Computed values

bare W(110), reaction Si2Cl6 → Si(SiCl3)Cl2* + Cl* at a full inhibitor layer of (dimethylamino)trimethylsilane (bound by SiMe3(NMe2) → SiC5H14N* + ½ H2; 2.0 per nm²), 1.48 nm² cell, gas at 10 Pa; transition-state theory on optB88-vdW//r2SCAN+rVV10 (remark: not checked against measurements; from a constrained structure, not a true saddle; other bonds change too; the inhibitors move aside, over an unknown barrier; the top may be a constrained point on the way into the layer; with estimated vibrations); log10 of the net rate per site in s⁻¹, ignoring competing reactions (250 °C): -4.3; log10 of the net rate per site in s⁻¹, ignoring competing reactions (400 °C): -3.4; log10 of the net rate per site in s⁻¹, ignoring competing reactions (550 °C): -2.8
wurtzite CoO(0001) with 5.7 bridging OH per nm² (a model of native cobalt oxide), reaction [C4H9O3P]* + MoO2Cl2 → Cl* + [C4H9O3P]MoO2Cl* at a full inhibitor layer of butylphosphonic acid (bound by BuPO3H2 → PC4H10O3* + H*; 2.8 per nm²), less one molecule per cell,, 10 Pa gas pressure, 1.40 nm² cell; transition-state theory on optB88-vdW//r2SCAN+rVV10 (remark: not checked against measurements; other bonds change too; the product can fall back, so it assumes a further step that takes 1 s; this method nearly closes the oxide's gap; with estimated vibrations); log10 of the net rate per site in s⁻¹, ignoring competing reactions (250 °C): -3.8; log10 of the net rate per site in s⁻¹, ignoring competing reactions (400 °C): -2.8; log10 of the net rate per site in s⁻¹, ignoring competing reactions (550 °C): -3.3
disordered RuO2 layer on Ru(0001), with 3.8 OH per nm² (a model of ruthenium's native oxide), reaction O-H* + Ru(EtCp)2 → O-Ru(EtCp)* + EtCpH (Ru(EtCp)2 = bis(ethylcyclopentadienyl)ruthenium) at a full inhibitor layer of acetylacetone (enol) (bound by Hacac + OH* → C5H7O2* + H2O; 2.5 per nm²), 1.57 nm² cell, gas at 10 Pa; transition-state theory on optB88-vdW//r2SCAN+rVV10 (remark: not checked against measurements; its electronic state is in doubt; one patch of a glass that a learned potential made; with estimated vibrations); log10 of the net rate per site in s⁻¹, ignoring competing reactions (150 °C): -28.2; log10 of the net rate per site in s⁻¹, ignoring competing reactions (250 °C): -20.6; log10 of the net rate per site in s⁻¹, ignoring competing reactions (350 °C): -17.1
hydroxylated rutile SnO2(110), with 4.7 terminal OH and 4.7 bridging OH per nm², reaction O-[C3H9Si]* + Hf(NMe2)4 → O-Hf(NMe2)3* + [C3H9Si]NMe2 (Hf(NMe2)4 = tetrakis(dimethylamido)hafnium) at a full inhibitor layer of (dimethylamino)trimethylsilane (bound by SiMe3(NMe2) + H* → SiC3H9* + C2H7N; 2.3 per nm²), 10 Pa gas pressure, 1.29 nm² cell; transition-state theory on HSE06-D3(BJ)//r2SCAN+rVV10 (remark: not checked against measurements; a higher saddle may lie on the way; an electron may have moved between the precursor and the surface; an unconfirmed saddle; its electronic state is in doubt; may be too low, as electrons probably enter the slab's coarsely sampled conduction band; other bonds change too; sensitive to the slab's thickness; the true top may be higher; with estimated vibrations); log10 of the net rate per site in s⁻¹, ignoring competing reactions (150 °C): -22.4; log10 of the net rate per site in s⁻¹, ignoring competing reactions (250 °C): -19.2; log10 of the net rate per site in s⁻¹, ignoring competing reactions (350 °C): -16.9
amorphous SiO2 with 4.1 OH per 100 Å² of surface, reaction C6H6O3P* + H* → PhPO3H2 at a full inhibitor layer of phenylphosphonic acid (bound by PhPO3H2 + OH* → PC6H6O3* + H2O; 3.4 per nm²), simulation cell cross-section 1.45 nm²; transition-state theory on rev-vdW-DF2//r2SCAN+rVV10 (remark: r2SCAN+rVV10 missed its lab check on layers' densities and losses; one patch of a glass that a learned potential made; the loss may only thin the layer; the saddle may be that of another motion; the slab has a lower form); log10 of the net rate per site in s⁻¹, ignoring competing reactions (150 °C): -17.5; log10 of the net rate per site in s⁻¹, ignoring competing reactions (250 °C): -10.1; log10 of the net rate per site in s⁻¹, ignoring competing reactions (350 °C): -5.2; log10 of the net rate per site in s⁻¹, ignoring competing reactions (450 °C): -1.7
clean (110) surface of molybdenum, reaction MoCl5 → MoCl5* (between the inhibitors) at a full inhibitor layer of hexanethiol (bound by HexSH → C6H13S* + ½ H2; 5.9 per nm²), less one molecule per cell,, 10 Pa gas pressure, 1.54 nm² cell; transition-state theory on rev-vdW-DF2//r2SCAN+rVV10 (remark: not checked against measurements; from a constrained structure, not a true saddle; its electronic state is in doubt; the adsorbed precursor is ionized, so this holds only at about one per cell; the inhibitors move aside, over an unknown barrier; the reference layer relaxed to a lower form; the top may be a constrained point on the way into the layer; with estimated vibrations); log10 of the net rate per site in s⁻¹, ignoring competing reactions (250 °C): 3.8; log10 of the net rate per site in s⁻¹, ignoring competing reactions (400 °C): 3.0; log10 of the net rate per site in s⁻¹, ignoring competing reactions (550 °C): 2.4
clean (0001) surface of ruthenium, reaction Hf(NMe2)4 → Hf(NMe2)3* + NMe2* (Hf(NMe2)4 = tetrakis(dimethylamido)hafnium) at a full inhibitor layer of pentanenitrile (bound by BuCN → C5H8N* + ½ H2; 2.5 per nm²), 10 Pa gas pressure, 1.57 nm² cell; transition-state theory on optB88-vdW//r2SCAN+rVV10 (remark: not checked against measurements; an unconfirmed saddle; the inhibitors move aside, over an unknown barrier; the product can fall back, so it assumes a further step that takes 1 s; with estimated vibrations); log10 of the net rate per site in s⁻¹, ignoring competing reactions (150 °C): -21.5; log10 of the net rate per site in s⁻¹, ignoring competing reactions (250 °C): -21.2; log10 of the net rate per site in s⁻¹, ignoring competing reactions (350 °C): -21.0
TiN (100), bare, reaction MoCl5 → MoCl4* + Cl* at a full inhibitor layer of p-toluidine (bound by toluidine → C7H8N* + ½ H2; 5.6 per nm²), 10 Pa gas pressure, 1.78 nm² cell; transition-state theory on r2SCAN+rVV10 (remark: not checked against measurements; from a constrained structure, not a true saddle; the adsorbed precursor is ionized, so this holds only at about one per cell; the final products' energy is unknown; the top may be a constrained point on the way into the layer; with estimated vibrations); log10 of the net rate per site in s⁻¹, ignoring competing reactions (250 °C): -58.7; log10 of the net rate per site in s⁻¹, ignoring competing reactions (400 °C): -46.1; log10 of the net rate per site in s⁻¹, ignoring competing reactions (550 °C): -38.1